Calculated properties

r2SCAN+rVV10 gives a Cl atom (in Cl3H2MoN; bonded to Mo; one of 2 alike) of the adsorbed product of the step O-MoCl4* + NH3 → O-MoCl3(NH2)* + HCl (earlier: MoCl5 binds at O-H and loses Cl as HCl) on α-cristobalite SiO2(101) surface with 4.9 single silanol groups per nm² (θ = 0.61 nm⁻²) (remark: the product may have lower forms) a bond length Cl-Mo of 2.28 Å and a height above the adsorbate-free surface's top heavy atom of 2.0 Å.